Simulation summary

formula	case	theory	lowest of three vibrational eigenfrequencies with only the P atom free to move [1/cm]	middle of the three vibrational frequencies of P (host atoms fixed) [1/cm]	vibrational wavenumber of P in the frozen host (highest of its three modes) [1/cm]
P adsorbed on Si-terminated IrSi(011)	lattice setting b < a < c, 1.3 × 10¹⁴ P atoms/cm², preferred site	rev-vdW-DF2	176	220	319